Simulation summary

According to r2SCAN meta-GGA, Zr$_2$CS MAX phase (P6$_3$/mmc) has a mean interband ε2 from 800 to 2500 nm of 34.
At the r2SCAN meta-GGA level, CaNbGe (P4/nmm) shows a mean interband ε2 from 800 to 2500 nm of 10.
According to r2SCAN meta-GGA, Li$_4$Pd$_3$Si (R32) has a mean interband ε2 from 800 to 2500 nm of 37.
At the r2SCAN meta-GGA level, CrFeB (Ima2) shows a mean interband ε2 from 800 to 2500 nm of 47.
According to r2SCAN meta-GGA, Ti$_3$Ni$_2$Si$_4$ (C2/m) has a mean interband ε2 from 800 to 2500 nm of 36.
According to r2SCAN meta-GGA, ordered Hf$_{0.2}$Ti$_{0.8}$Ir (P4/mmm) has a mean interband ε2 from 800 to 2500 nm of 23.
At the r2SCAN meta-GGA level, Ti$_3$Ni$_2$IrAl$_3$ (P$\bar{6}$2m) shows a mean interband ε2 from 800 to 2500 nm of 29.
At the r2SCAN meta-GGA level, Pd$_2$ZrGa (Pmmn) shows a mean interband ε2 from 800 to 2500 nm of 26.
According to r2SCAN meta-GGA, La3Pt2Ge3 (Cmcm) has a mean interband ε2 from 800 to 2500 nm of 27.
According to r2SCAN meta-GGA, Pd$_6$ZnSb$_2$ (P$\bar{6}$2m) has a mean interband ε2 from 800 to 2500 nm of 31.
At the r2SCAN meta-GGA level, CuAu$_4$ (C2/m) shows a mean interband ε2 from 800 to 2500 nm of 10.
According to r2SCAN meta-GGA, Y4RhSe2S (P2/m) has a mean interband ε2 from 800 to 2500 nm of 16.
According to r2SCAN meta-GGA, Fe$_5$CoPt$_2$ (I4/mmm) has a mean interband ε2 from 800 to 2500 nm of 34.
At the r2SCAN meta-GGA level, Ag$_3$Au$_4$Ge (I4/mmm) shows a mean interband ε2 from 800 to 2500 nm of 40.
At the r2SCAN meta-GGA level, ordered CaSn$_{0.5}$Ge$_{0.5}$ (P2$_1$/m) shows a mean interband ε2 from 800 to 2500 nm of 4.9.
At the r2SCAN meta-GGA level, BaGa2Al2 (I4/mmm) shows a mean interband ε2 from 800 to 2500 nm of 24.
At the r2SCAN meta-GGA level, Sc$_4$AsP$_2$Se (P2/m) shows a mean interband ε2 from 800 to 2500 nm of 3.5.
At the r2SCAN meta-GGA level, Mg$_8$PtIn$_5$ (I$\bar{4}$m2) shows a mean interband ε2 from 800 to 2500 nm of 75.
At the r2SCAN meta-GGA level, TiNbGa (P6$_3$/mmc) shows a mean interband ε2 from 800 to 2500 nm of 38.
According to r2SCAN meta-GGA, Ti$_6$ZnGa$_2$ (C2/m) has a mean interband ε2 from 800 to 2500 nm of 35.
According to r2SCAN meta-GGA, Mg$_2$Pb (Pnma) has a mean interband ε2 from 800 to 2500 nm of 19.
According to r2SCAN meta-GGA, TiTaGaN (P-6m2) has a mean interband ε2 from 800 to 2500 nm of 34.
According to r2SCAN meta-GGA, Ti$_4$MnBe$_3$ (P4/mmm) has a mean interband ε2 from 800 to 2500 nm of 28.
According to r2SCAN meta-GGA, Sc3Ru3As2P (P-62m) has a mean interband ε2 from 800 to 2500 nm of 11.